Computed values

Ga4SeS3 (space group P3m1) (+1.5% biaxial strain in the (0001) plane) was studied in DFT-LDA, where its conduction-band effective mass equals 0.14 m_e.

Within DFT (PBE), NbSbO5 (space group Cc) is found to have a conduction-band effective mass of 0.78 m_e.

InGa3Al2As6 (space group P3m1) (-1% biaxial strain in the (11-20) plane) was studied in DFT (PBEsol) (remark: doubtful: the gap is so narrow that the bands may be inverted), where its conduction-band effective mass equals 0.07 m_e.

Within DFT (PBE), ordered Ga0.5Al0.5N (space group P3m1) (-0.75% biaxial strain in the (11-20) plane) is found to have a conduction-band effective mass of 0.23 m_e.

Al2PAs (space group R3m) was studied in PBE+D3, where its conduction-band effective mass equals 0.33 m_e.

Within DFT-LDA, HfZrGeSiO8 (space group P-1) is found to have a conduction-band effective mass of 0.44 m_e.

Within DFT (PBEsol), Na2Cu2TeO6 (space group C2/m) (+1.5% uniaxial strain along [001]) (remark: doubtful) is found to have a conduction-band effective mass of 5.03 m_e.

Mg3CdZn2O6 (space group P3m1) was studied in DFT (PBE), where its conduction-band effective mass equals 0.28 m_e.